Formula & Space group & Theory & Theoretical VBM–CBM gap [eV] \\
\hline
orthorhombic SnC2O6 & C222 & DFT-HSE06 & 4.23 \\